monoclinic VPbNa<sub>2</sub>Cl<sub>8</sub> (P2/m, no. 10); r²SCAN+U+rVV10; VB1–VB2 splitting in the spin channel of the VBM 0.11 eV
monoclinic Cs<sub>2</sub>SiTeSe<sub>2</sub> (C2/m, no. 12); r²SCAN+rVV10; mean net atomic charge of Cs from Bader analysis 0.79 e; mean net atomic charge of Si from Bader analysis 1.82 e; mean net atomic charge of Te from Bader analysis -0.90 e; mean net atomic charge of Se from Bader analysis -1.26 e
tetragonal InNi<sub>6</sub>Ta (P4/mmm, no. 123); DFT-r2SCAN; mean net atomic charge of Ta from Bader analysis 1.36 e; mean net atomic charge of Ni from Bader analysis -0.32 e; mean net atomic charge of In from Bader analysis 0.53 e
ThPtAl4Ge2 (R-3m); DFT-r2SCAN; Th-6d N(E<sub>F</sub>) per eV per Th atom 0.68; Th-5f N(E<sub>F</sub>) per eV per Th atom 0.28; Pt-5d N(E<sub>F</sub>) per eV per Pt atom 0.072; Al-3p N(E<sub>F</sub>) per eV per Al atom 0.14; Ge-4s N(E<sub>F</sub>) per eV per Ge atom 0.022; Ge-4p N(E<sub>F</sub>) per eV per Ge atom 0.16
trigonal K<sub>3</sub>Sb<sub>2</sub>Cl<sub>9</sub> (P-3m1, no. 164); r²SCAN+rVV10; shortest Sb–Cl distance 2.51 Å; shortest K–Cl distance 3.50 Å
SrFeRuAs2 (I-4m2, No. 119); DFT-r2SCAN; As quadrupolar coupling constant C<sub>Q</sub> (absolute value) 14.6 MHz; highest nuclear quadrupole resonance frequency of arsenic 7.30 MHz
cubic InPt<sub>4</sub>Nd (F-43m, no. 216); DFT-r2SCAN; bulk modulus B 170 GPa
cubic In<sub>4</sub>Rh<sub>4</sub>Ba<sub>3</sub> (I-43m, no. 217); DFT-r2SCAN; heat of formation -0.53 eV atom⁻¹